r2SCAN on HSE06 geometries predicts that the (Be_Al–Ge_Al) defect complex in Al1 N1 (charge -1, spin 1/2, about Cs symmetry, nucleus: Al with 4 N at 1.89 to 1.91 Å, 2.94 Å from the atom with the most spin, mean of 2 alike, the lower in isotropic coupling's size of 2 such) (remark: this charge is never the stable one; the isotropic part lacks core polarization) has an a_iso(²⁷Al) of -8.64 MHz and a b(²⁷Al) = (A_∥ − A_iso)/2 of 0.26 MHz.
DD-PBE0 on HSE06 geometries gives the Ca_Al defect in alpha-Al2O3 (charge +2, spin 3/2, about C3 symmetry, nucleus: Al with 6 O at 1.80 to 2.04 Å, 2.0 Å from the atom with the most spin, mean of 3 alike) (remark: the ground state is unsure; the isotropic part lacks core polarization) an a_iso(²⁷Al) of -5.55 MHz and a b(²⁷Al) = (A_∥ − A_iso)/2 of -0.20 MHz.